Task: estimate the r2SCAN result for interstitial He in Pt (Fm-3m) (under 1 bar of He, if no compound forms) (remark: not checked against measurements; run without spin, though r2SCAN would give the crystal moments).
Answer: common logarithm of the equilibrium He-to-host atom ratio in solid solution at 100 °C -73.8, common logarithm of the equilibrium He-to-host atom ratio in solid solution at 400 °C -43.3 and common logarithm of the equilibrium He-to-host atom ratio in solid solution at 800 °C -29.2

Q: What does r2SCAN give for interstitial He in CoSi (P213) (under 1 bar of He, if no compound forms) (remark: not checked against measurements)?
A: The common logarithm of the equilibrium He-to-host atom ratio in solid solution at 100 °C is -88.6, the common logarithm of the equilibrium He-to-host atom ratio in solid solution at 400 °C is -51.8 and the common logarithm of the equilibrium He-to-host atom ratio in solid solution at 800 °C is -34.8.

Task: estimate the RPBE on rescaled r2SCAN geometries result for interstitial He in W (Pm-3n) (under 1 bar of He, if no compound forms) (remark: not checked against measurements).
Answer: common logarithm of the equilibrium He-to-host atom ratio in solid solution at 100 °C -84.7, common logarithm of the equilibrium He-to-host atom ratio in solid solution at 400 °C -49.4 and common logarithm of the equilibrium He-to-host atom ratio in solid solution at 800 °C -33.0

Task: estimate the r2SCAN+rVV10 on rescaled r2SCAN geometries result for helium in an interstitial position in orthorhombic TiSi2 (titanium disilicide) (Cmcm, orthorhombic) (at 1 bar He, assuming no compound formation) (remark: not checked against measurements).
Answer: common logarithm of the equilibrium He-to-host atom ratio in solid solution at 100 °C -63.2, common logarithm of the equilibrium He-to-host atom ratio in solid solution at 400 °C -38.2 and common logarithm of the equilibrium He-to-host atom ratio in solid solution at 800 °C -26.6